Calculated properties

According to r2SCAN+rVV10//rev-vdW-DF2, the reaction Al(N(CH3)2)(Me-amd)* → Al(N(CH3)2)* + Me-amd* on Al-terminated NiAl(100) (Me-amd: N,N'-dimethylacetamidinate) (remark: the same calculation in rev-vdW-DF2 missed its lab check) has an E_TS − E_IS, with the adsorbed reactant as initial state of 0.86 eV.